| Compound | Space group | System | Theory | Remark | Result |
|---|---|---|---|---|---|
| W (tungsten) | No. 223 | - | DFT-r2SCAN | - | clamped-ion bulk modulus under uniform strain 316 GPa |
| VSi2 (vanadium disilicide) | No. 180 | - | DFT-r2SCAN | - | clamped-ion bulk modulus under uniform strain 189 GPa |
| Pd2Si (palladium silicide) | No. 189 | - | DFT-r2SCAN | - | clamped-ion bulk modulus under uniform strain 197 GPa |
| amorphous Ta36Si14N50 | - | without spin | DFT-r2SCAN | not checked against measurements; a learned potential made the glass; rough, from one cell | bulk modulus 190 GPa |